Crystal, Space group, System, Functional, Remark, Result
(100) surface of Si0.5Ge0.5 in the 2×1 reconstruction with one H at each end of every dimer, -, "etch step (*Ge)(*Si)(*SiH)Ge(OH) + H2O(g) → (*Ge)(*SiH)Ge(OH)2 + *SiH (H2O breaking the Ge-Si back bond), at the Ge initially bonded to O (1.81 Å), Si (2.40 Å), Si (2.48 Å) and Ge (2.45 Å), breaking its 2.40 Å bond, 1.22 nm² cell", r2SCAN+rVV10, not checked against measurements; one random arrangement of the alloy, adsorption energy before reaction (negative if bound) -0.50 eV; reaction energy (from the separated reactants to the product) 0.25 eV
Mo, Im-3m, "Cu-P pair (Cu on Mo's site and P on Mo's site), 108-site supercell, 2.64 Å apart, on lattice sites 2.73 Å apart, sharing 3 host neighbours", r2SCAN, -, shortest P-Mo distance 2.69 Å; displacement of P off the lattice site 0.01 Å
tin interstitial in amorphous SiOCN with 11% hydrogen, -, "q = +1, average of the lowest-energy sites of the cells", r2SCAN, this method missed its lab check; the glass is a bond-switching model, distance from Sn to its nearest atom 2.36 Å
reaction RhCp(CO)2* → Rh(CO)2* + (Cp)* on Rh(100), -, -, RPBE//rev-vdW-DF2, "this method puts whole depositions too far uphill; an adsorbate's ring lies on the surface, and has nearly left its metal", reaction energy (each species adsorbed separately) -1.09 eV
β-Si3N4(0001) at a coverage of 6.0 F nm⁻² plus 6.0 NH nm⁻², -, "reaction Si* + F* + HBr(g) → SiBr* + HF(g) at a top Si atom (originally bonded to 3 N and 1 F), 1.50 nm^2 surface supercell", ωB97M-V//r2SCAN+rVV10, not checked against measurements, reaction energy of the ligand's uptake 0.68 eV
the transition state for diffusion of F into the Sc-terminated ScSi(010) surface, -, "axes c < a < b, 1.7 F atoms/nm², between its most stable site on the surface and that up to 2.15 Å deep", rev-vdW-DF2, the saddle leads to a state with a displaced host atom, largest displacement of a host atom 1.81 Å; strain energy of the host lattice 2.07 eV
"In-Ga-Zn oxide (amorphous, 3:1:2 metal atomic ratio)", -, "Zn atom (neighbours O at 1.95, 2.02, 2.03 and 2.04 Å; nearest metal Zn at 3.08 Å; 2.2 Å from the defect) at an O vacancy (charge +2; the missing O was bonded to 2 In and 1 Zn; nearest metals Zn at 2.2 Å, In at 2.6 Å, In at 2.6 Å, Zn at 2.9 Å and In at 3.1 Å)", HSE06 on r2SCAN geometries, such values missed their lab check; a learned potential made the glass, quadrupole coupling C_Q of ⁶⁷Zn 14.3 MHz; field-gradient asymmetry η 0.26
hydroxylated ZnO(0001) (wurtzite) with 5.6 μ-OH per nm², -, "reaction O-H* + BCl3 → O-BCl2* + HCl (first ligand exchange), slab area 1.08 nm² per cell", HSE06-D3(BJ)//r2SCAN+rVV10, not checked against measurements; other bonds change too; the polar slab has an unscreened field, "reaction energy (from the separated reactants to the separated products) -1.57 eV; reaction energy (from the separated reactants to the adsorbed products, before desorption) -2.05 eV; desorption energy of the gaseous product 0.48 eV"
formation of [Ir(C2O4)(H2O)4]⁺ from [Ir(H2O)6]³⁺ and C2O4²⁻ in aqueous solution with release of 2 H2O, -, "ligand, in any protonation state: oxalate", PBE0-D3(BJ)/SMD//B3LYP-D4 with no outer waters, the same calculation in ωB97M-V/SMD missed its lab check; the method's mean absolute error on like measurements is 10.0 log units, log10 of the binding constant at 25 °C 27.1
"hydrogenated amorphous carbon (a-C:H, 36 at.% H, C96H54 cell)", -, "reaction C=C + NH3 → C(NH2)-CH of one molecule with one C=C bond, at one 1.36 Å bond picked for a low transition state, with the attacked C bonded to 3 C, and the double bond's other C to 3 C at angles of 117° and 124° to the bond", r2SCAN on r2SCAN+rVV10 geometries, not checked against measurements; the glass is a bond-switching model, energy of the molecule beside the bond before it reacts (relative to the free gas and the empty glass) 0.89 eV
α-cristobalite SiO2(101) with 4.9 single silanols per nm², -, "reaction O-SiH2(NHtBu)* + HCOOH → O-SiH2(O2CH)* + tBuNH2 (co-reactant's ligand exchange; following O-H* + SiH2(NHtBu)2 → O-SiH2(NHtBu)* + tBuNH2; the grafted Si is bonded to one O of the surface), 1.63 nm² cell", RPBE//r2SCAN+rVV10, not checked against measurements; the by-product is still bonded, "reaction energy (from the separated reactants to the adsorbed products, before desorption) 0.15 eV; desorption energy of the gaseous product -0.48 eV"
zirconium(IV) carbide, Fm-3m, Re_{Zr} center, RPBE on r2SCAN geometries, not checked against measurements, solution energy (against bulk Re and bulk Zr) 2.96 eV
rutile tin(IV) oxide, P4_2/mnm, "Nb_{Sn}-Va_{Sn} complex, charge -2, spin 1/2, about C1 symmetry, nucleus: Sn with 6 O at 2.06 to 2.07 Å, 3.56 Å from the atom with the most spin", DD-PBE0 on HSE06 geometries, -, net spin on the atom (in its Voronoi cell) -0.001 electrons
"(0001) surface of α-Al2O3, hydroxylated with 15.3 bridging OH per nm²", -, "reaction O-H* + Ta(NtBu)(NMe2)3 → O-Ta(NtBu)(NMe2)2* + HNMe2 (first ligand exchange), slab area 1.37 nm² per cell", r2SCAN+rVV10, this method missed its lab check on barriers; a lower path may exist, activation barrier (from the adsorbed state) 0.78 eV; transition-state energy (relative to the separated reactants) -0.34 eV; reverse barrier (from the adsorbed products) 0.02 eV
wurtzite GaN, P63mc, "F on N's site next to Mn on Ga's site, charge -1, spin 5/2, about C1 symmetry, nucleus: Ga with 4 N at 1.92 to 1.95 Å, 3.24 Å from the atom with the most spin", HSE06, -, quadrupole coupling eQVzz/h of ⁶⁹Ga -9.40 MHz; field-gradient asymmetry η 0.59; net spin on the atom (in its Voronoi cell) 0.008 electrons; net s spin on the atom (in its PAW sphere) 0.003 electrons; net p spin on the atom (in its PAW sphere) 0.003 electrons; net d spin on the atom (in its PAW sphere) 0.002 electrons
Co_2 adsorbed on Si(100)-(2×1) with every dimer terminated as OH–Si–Si–H and all OH ends on the same side of the row, -, "most stable structure found, including reactions with the surface", HSE06+D3(BJ)//r2SCAN+rVV10, "the same calculation in r2SCAN+rVV10 missed its lab check; an atom lies within the surface; it reacts with the surface, and a lower structure may well be missing", binding energy per atom against isolated adatoms (positive if bound) -0.03 eV; binding energy per atom against free atoms (positive if bound) 2.25 eV
aqueous cleavage of the Si-O bond of Si(OSi(OH)3)F2-OSi(OH)3 (a cluster model of SiO2) by HF2⁻, -, "explicit solvation by 3 further H2O, 1 mol dm⁻³ etchant, by an associative mechanism", r2SCAN-D4/SMD//B3LYP-D4, this method missed its lab check, "Gibbs energy of the reactant complex relative to the separated reactants (25 °C) -21.2 kJ/mol; Gibbs energy of the first transition state relative to the separated reactants (Si-F forms, 25 °C) 2.1 kJ/mol; Gibbs energy of the first intermediate relative to the separated reactants (adduct, 25 °C) -14.5 kJ/mol; Gibbs energy of the second transition state relative to the separated reactants (Si-F forms and H transfer, 25 °C) 3.6 kJ/mol; Gibbs energy of the second intermediate relative to the separated reactants (adduct, 25 °C) -18.8 kJ/mol; Gibbs energy of the third intermediate relative to the separated reactants (adduct, 25 °C) -24.9 kJ/mol"
amorphous Ga2O3 (a-Ga2O3), -, "O atom (bonded to 3 Ga; 2.85 Å from the defect) at an O vacancy (charge +2; the missing O was bonded to 3 Ga; nearest metals Ga at 2.0 Å, Ga at 2.2 Å, Ga at 2.6 Å, Ga at 3.1 Å and Ga at 3.4 Å)", r2SCAN, "not checked against measurements; a learned potential made the glass; without the cell's charged background, about 0.2 eV higher per unit of positive charge; with the core hole its sign may differ", initial-state O 1s binding-energy shift (relative to its element's mean in the defect-free film) 0.55 eV; initial-state O 1s binding-energy shift (relative to the same atom without the defect) 0.19 eV
third transition state in the aqueous cleavage of the Si-O bond of Si(OH)3-OGa(OH)2(H2O) (a cluster model of a silicate of Ga) by HF with H3O⁺, -, "3 further explicit waters, etchant at 1 mol/L, its parts already together, associative path; at this point: H transfer", ωB97M-V/SMD//B3LYP-D4, -, Si-O Wiberg bond order (bond to the leaving group) 0.64; intrinsic atomic orbital charge on the central Si 1.93 e; intrinsic atomic orbital charge on the leaving O -0.90 e
pristine Ta(110), -, "surface Ta atom (bonded to 10 Ta, and to C and O of the adsorbate; 0.1 Å above the adsorbate-free surface's top heavy atom) beside intact adsorbed HCOOH, coverage 0.81 × 10¹⁴ cm⁻²", r2SCAN+rVV10, -, shortest bond length Ta-Ta 2.82 Å; longest bond length Ta-Ta 3.41 Å; bond length Ta-C (to the adsorbate) 2.23 Å; bond length Ta-O (to the adsorbate) 2.41 Å
bare GaAs(110), -, "O atom (bonded to C and Si, and to Ga of the surface; one of 2 alike) of intact adsorbed Si(OEt)4, coverage 0.74 per nm²", r2SCAN ΔSCF on r2SCAN+rVV10 geometries, "its lab check passed, but had no case like this", "core-level O 1s binding energy (from the vacuum level of the adsorbate-free surface, calibrated to one measured line) 538.06 eV"
the reaction CH3OH* → CH3O* + H* on Ru(0001) precovered with 5.9 CH3 per nm², -, 1.02 nm² cell, rev-vdW-DF2, -, O-H distance in the transition state (breaking bond) 1.41 Å; magnitude of the transition state's imaginary frequency (rigid slab) 972 cm-1; net Bader charge on the adsorbate in the transition state -0.38 e; zero-point correction to the forward barrier -0.23 eV
amorphous In-Ga-Zn oxide (In:Ga:Zn = 1:1:4), -, "O atom (bonded to 1 Ga and 2 Zn at 1.85 to 1.99 Å), defect-free, quenched sample 6", LAK on r2SCAN geometries, "such values missed their lab check; a learned potential made the glass; the sign means little, as η is near 1", quadrupole coupling C_Q of ¹⁷O 3.25 MHz
amorphous Ga-Zn mixed oxide with a molar Ga-to-Zn ratio of 2:1, -, "Ga atom (neighbours O at 1.83, 1.88 and 1.90 Å; H at 1.56 Å; nearest metal Ga at 3.00 Å; 1.56 Å from the defect) at interstitial H (charge -1; as H on metal; nearest metals Ga at 1.6 Å, Ga at 2.7 Å, Zn at 3.0 Å, Zn at 3.0 Å and Ga at 3.1 Å)", LAK on r2SCAN geometries, "such values missed their lab check; a learned potential made the glass; usually not the lowest form at this charge; the sign means little, as η is near 1", quadrupole coupling C_Q of ⁷¹Ga -16.7 MHz; field-gradient asymmetry η 0.96
"Ge(111) bearing one H per top Ge atom, following adsorption of 0.8 HF per nm²", -, 1.25 nm^2 surface supercell, r2SCAN+rVV10, "a rebuilt layer, which a real surface needn't reach", number of broken back bonds in the cell 1
hydroxylated m-HfO2(001) surface with 7.6 nm⁻² of bridging OH, -, "reaction O-H* + O-Ta(NtBu)(NEt2)2* → (O)2Ta(NtBu)(NEt2)* + HNEt2 (later ligand exchange; following O-H* + Ta(NtBu)(NEt2)3 → O-Ta(NtBu)(NEt2)2* + HNEt2; the grafted Ta is bonded to two O and one OH of the surface), slab area 1.06 nm² per cell", HSE06-D3(BJ)//r2SCAN+rVV10, "r2SCAN+rVV10 missed its lab check on barriers; the path ends above the lowest product, and the step's own rise may be far lower", "overall barrier (largest rise from any state to a later one, desorption included) 1.70 eV"
clean C54-TiSi2(001), -, "Mo atom (bonded to 6 C) of intact adsorbed Mo(CO)6, coverage 0.64 × 10¹⁴ cm⁻²", PBEsol ΔSCF on r2SCAN+rVV10 geometries, "its lab check passed, but had no case like this; the thin slab distorts; the surface is metastable, as it has a lower form; its calibration, in a metal, may not carry over; at best metastable, as a reacted form is lower; less sure for a transition metal in a compound", "core-level Mo 3d5/2 binding energy (from the Fermi level, calibrated to one measured line) 227.94 eV"
H interstitial near the amorphous La2O3/amorphous SiO2 interface, -, "amorphous La2O3 layer, 4.0 Å away from interface 1, bonded to 1 oxygen when the charge is +2 and to 2 lanthanum when it is -1, Fermi level at the top of the valence band of amorphous La2O3, with respect to H2 molecules", HSE06, one site in one model; its depth differs with its charge; not checked against measurements, formation energy (charge -1) 3.11 eV
amorphous In-Zn mixed oxide with a molar In-to-Zn ratio of 1:5, -, "O atom (bonded to 4 Zn; 3.13 Å from the defect) at an O vacancy (charge 0; the missing O was bonded to 2 In and 2 Zn; nearest metals In at 1.2 Å, Zn at 2.0 Å, In at 2.5 Å, Zn at 2.7 Å and Zn at 3.6 Å)", r2SCAN, not checked against measurements; a learned potential made the glass; with the core hole its sign may differ, initial-state O 1s binding-energy shift (relative to its element's mean in the defect-free film) 0.14 eV; initial-state O 1s binding-energy shift (relative to the same atom without the defect) 0.11 eV
monoclinic zirconium oxide, P2_1/c, "Cl_{O}-N_{O} complex, charge +1, spin 1/2, on the O site with 3 Zr at a mean 2.09 Å and the O site with 3 Zr at a mean 2.09 Å, about C1 symmetry, nucleus: O with 3 Zr at 2.04 to 2.22 Å, 2.77 Å from the atom with the most spin", r2SCAN on HSE06 geometries, this charge is never the stable one; in a test radical the isotropic part was over 25% off the all-electron value, isotropic ¹⁷O hyperfine coupling a -12.1 MHz; axial ¹⁷O hyperfine coupling b (A∥ = a + 2b) -6.02 MHz
homogeneous gas-phase protolytic reaction between WH3Cl2 and H2 producing WH4Cl and HCl, -, -, PBE0-D3(BJ)//ωB97X-D3(BJ), the same calculation in ωB97M-V missed its lab check on transition metals' reaction enthalpies; strong spin-orbit coupling is left out, reaction enthalpy at 298 K 139.9 kJ/mol
the gas-phase dissociative electron attachment e⁻ + YCl3(py) → YCl3⁻ + pyridine, -, py: pyridine, B2GP-PLYP-D3(BJ)//ωB97X-D3(BJ), not checked against measurements, thermochemical threshold energy at 0 K 0.23 eV